Task: estimate the r²SCAN result for H interstitial in amorphous In-Hf-Zn-O (In:Hf:Zn = 3:1:2) (N = 145 atoms, sample 1) (remark: a learned potential made the glass; not checked against measurements).
Answer: site-averaged energy over all O sites above the lowest-energy form found, q = +1 0.76 eV and σE over all O sites, q = +1 0.33 eV